DFT results

crystal	space group	method	result
Mg₆Ag₅Ga	Cmmm	r²SCAN	heat of formation -0.20 eV atom⁻¹
CuNiCrO4	Imma	r2SCAN+U	ħω_p 1.50 eV; Fermi-surface rms average of vF 1.66 ×10⁵ m/s; figure of merit ρ0λ 41.0 ×10⁻¹⁶ Ω m²; minimum plasma frequency 0.83 eV; highest plasma frequency ωp in any direction 1.97 eV; ρλ product along the best axis 28.0 ×10⁻¹⁶ Ω m²